Simulation summary

* wurtzite AlN in P63mc, Ca on Al's site next to a vacancy of N, charge -1, spin 1/2, about C1 symmetry, nucleus: Al with 3 N at 1.88 to 1.94 Å, 3.17 Å from the atom with the most spin: PBEsol on HSE06 geometries (remark: the sign means little, as η is near 1) ²⁷Al quadrupolar coupling constant 4.04 MHz
* α-Al2O3, substitutional tantalum on the aluminum site (Ta_Al), charge 0, spin 1, about C3 symmetry, nucleus: Al with 6 O at 1.81 to 1.99 Å, 3.25 Å from the atom with the most spin, mean of 3 alike: PBEsol on HSE06 geometries ²⁷Al quadrupolar coupling constant -3.43 MHz, ∫(ρ↑ − ρ↓) dV over the atom's Voronoi cell 0.008 electrons
* A-La2O3, strontium–aluminum complex (Sr_La–Al_La), charge 0, spin 1/2, about C1 symmetry, nucleus: Al with 4 O at 1.79 to 1.81 Å, part of the defect, 3.36 Å from the atom with the most spin: DD-PBE0 on HSE06 geometries (remark: a lower, rearranged state exists) ²⁷Al quadrupolar coupling constant 6.34 MHz, ∫(ρ↑ − ρ↓) dV over the atom's Voronoi cell -0.003 electrons
* HfZrO4 in Pc, Al on Zr's site next to W on Hf's site, polar orthorhombic phase, Hf and Zr in alternate (001) planes, charge -1, spin 1, about C1 symmetry, nucleus: Al with 6 O at 1.89 to 2.08 Å, part of the defect, 3.19 Å from the atom with the most spin: HSE ²⁷Al quadrupolar coupling constant 2.54 MHz, asymmetry parameter of the electric-field-gradient (EFG) tensor 0.59, ∫(ρ↑ − ρ↓) dV over the atom's Voronoi cell 0.005 electrons, PAW-sphere s spin population of the atom 0.002 electrons, site-projected net spin of p character (PAW sphere) 0.001 electrons